ωB97M-V without VV10//ωB97X-D3(BJ) run on gaseous YCl3(C2H4), name: trichloro(ethylene)yttrium (remark: not checked against measurements) finished: static isotropic electronic polarizability α_iso = 15.4 Å^3
ωB97M-V without VV10//ωB97X-D3(BJ) run on gaseous IrCl4, name: iridium tetrachloride (remark: not checked against measurements) finished: static isotropic electronic polarizability α_iso = 16.8 Å^3
ωB97M-V without VV10//ωB97X-D3(BJ) run on gaseous YMe2, name: dimethylyttrium (remark: not checked against measurements) finished: static isotropic electronic polarizability α_iso = 20.3 Å^3
ωB97M-V without VV10//ωB97X-D3(BJ) run on gaseous SiMe(NCO), name: (isocyanato)(methyl)silicon (remark: not checked against measurements) finished: static isotropic electronic polarizability α_iso = 10.2 Å^3
ωB97M-V without VV10//ωB97X-D3(BJ) run on gaseous LaH2(NH2), name: amidodihydridolanthanum (remark: not checked against measurements) finished: static isotropic electronic polarizability α_iso = 10.2 Å^3
ωB97M-V without VV10//ωB97X-D3(BJ) run on gaseous YH(vinyl)2, name: hydridodivinylyttrium (remark: not checked against measurements) finished: static isotropic electronic polarizability α_iso = 13.6 Å^3
ωB97M-V without VV10//ωB97X-D3(BJ) run on gaseous PH(OMe), name: hydrido(methoxo)phosphorus (remark: not checked against measurements) finished: static isotropic electronic polarizability α_iso = 6.95 Å^3
ωB97M-V without VV10//ωB97X-D3(BJ) run on gaseous BCl(NEtMe), name: chloro(ethylmethylamido)boron (remark: not checked against measurements) finished: static isotropic electronic polarizability α_iso = 11.8 Å^3
ωB97M-V without VV10//ωB97X-D3(BJ) run on gaseous SiH2F, name: fluorosilyl radical (remark: not checked against measurements) finished: static isotropic electronic polarizability α_iso = 4.71 Å^3
ωB97M-V without VV10//ωB97X-D3(BJ) run on gaseous GeCl3(NiPr2), name: trichloro(diisopropylamino)germane (remark: not checked against measurements) finished: static isotropic electronic polarizability α_iso = 22.4 Å^3
ωB97M-V without VV10//ωB97X-D3(BJ) run on gaseous MoHF3, name: trifluorohydridomolybdenum (remark: not checked against measurements) finished: static isotropic electronic polarizability α_iso = 5.77 Å^3
ωB97M-V without VV10//ωB97X-D3(BJ) run on gaseous SnCl2(OH), name: dichloro(hydroxo)tin (remark: not checked against measurements) finished: static isotropic electronic polarizability α_iso = 11.1 Å^3
ωB97M-V without VV10//ωB97X-D3(BJ) run on gaseous Ru(dmae), name: (2-dimethylaminoethoxo)ruthenium (remark: not checked against measurements; a ground state's spin is unsure) finished: static isotropic electronic polarizability α_iso = 16.6 Å^3
ωB97M-V without VV10//ωB97X-D3(BJ) run on gaseous Rh(PF3)2, name: bis(trifluorophosphine)rhodium (remark: not checked against measurements) finished: static isotropic electronic polarizability α_iso = 12.5 Å^3
ωB97M-V without VV10//ωB97X-D3(BJ) run on gaseous La(OMe)2, name: dimethoxolanthanum (remark: not checked against measurements) finished: static isotropic electronic polarizability α_iso = 30.7 Å^3
ωB97M-V without VV10//ωB97X-D3(BJ) run on gaseous SnH(vinyl), name: hydrido(vinyl)tin (remark: not checked against measurements) finished: static isotropic electronic polarizability α_iso = 10.9 Å^3
ωB97M-V without VV10//ωB97X-D3(BJ) run on gaseous MoCp(OMe), name: (cyclopentadienyl)(methoxo)molybdenum (remark: not checked against measurements) finished: static isotropic electronic polarizability α_iso = 16.6 Å^3
ωB97M-V without VV10//ωB97X-D3(BJ) run on gaseous GeH2Me, name: dihydrido(methyl)germanium (remark: not checked against measurements) finished: static isotropic electronic polarizability α_iso = 7.45 Å^3
ωB97M-V without VV10//ωB97X-D3(BJ) run on gaseous SbCl2(OEt), name: dichloro(ethoxo)antimony (remark: not checked against measurements) finished: static isotropic electronic polarizability α_iso = 14.5 Å^3
ωB97M-V without VV10//ωB97X-D3(BJ) run on gaseous BMe2(NHMe), name: dimethyl(methylamino)borane (remark: not checked against measurements) finished: static isotropic electronic polarizability α_iso = 9.41 Å^3
ωB97M-V without VV10//ωB97X-D3(BJ) run on gaseous La(iPrCp)3, name: tris(isopropylcyclopentadienyl)lanthanum (remark: not checked against measurements) finished: static isotropic electronic polarizability α_iso = 45.3 Å^3
ωB97M-V without VV10//ωB97X-D3(BJ) run on gaseous GeMe2Cl, name: chlorodimethylgermanium (remark: not checked against measurements) finished: static isotropic electronic polarizability α_iso = 11.1 Å^3
ωB97M-V without VV10//ωB97X-D3(BJ) run on gaseous MoCl3(OtBu), name: (tert-butoxo)trichloromolybdenum (remark: not checked against measurements) finished: static isotropic electronic polarizability α_iso = 21.0 Å^3
ωB97M-V without VV10//ωB97X-D3(BJ) run on gaseous SiH2(NEtMe), name: (ethylmethylamido)dihydridosilicon (remark: not checked against measurements) finished: static isotropic electronic polarizability α_iso = 12.4 Å^3
ωB97M-V without VV10//ωB97X-D3(BJ) run on gaseous GeH3Me, name: methylgermane (remark: not checked against measurements) finished: static isotropic electronic polarizability α_iso = 7.01 Å^3
ωB97M-V without VV10//ωB97X-D3(BJ) run on gaseous FNO2, name: nitryl fluoride (remark: not checked against measurements) finished: static isotropic electronic polarizability α_iso = 3.32 Å^3
ωB97M-V without VV10//ωB97X-D3(BJ) run on gaseous OF2, name: oxygen difluoride (remark: not checked against measurements) finished: static isotropic electronic polarizability α_iso = 2.10 Å^3
ωB97M-V without VV10//ωB97X-D3(BJ) run on gaseous Bi(vinyl)3, name: trivinylbismuth (remark: not checked against measurements) finished: static isotropic electronic polarizability α_iso = 18.1 Å^3
ωB97M-V without VV10//ωB97X-D3(BJ) run on gaseous Si(iPr)Cl3, name: trichloro(isopropyl)silane (remark: not checked against measurements) finished: static isotropic electronic polarizability α_iso = 15.1 Å^3
ωB97M-V without VV10//ωB97X-D3(BJ) run on gaseous SnHMe3, name: hydridotrimethyltin (remark: not checked against measurements) finished: static isotropic electronic polarizability α_iso = 12.1 Å^3
ωB97M-V without VV10//ωB97X-D3(BJ) run on gaseous NiHBr, name: bromohydridonickel (remark: not checked against measurements) finished: static isotropic electronic polarizability α_iso = 7.85 Å^3
ωB97M-V without VV10//ωB97X-D3(BJ) run on gaseous Si(OtBu), name: (tert-butoxo)silicon (remark: not checked against measurements) finished: static isotropic electronic polarizability α_iso = 13.7 Å^3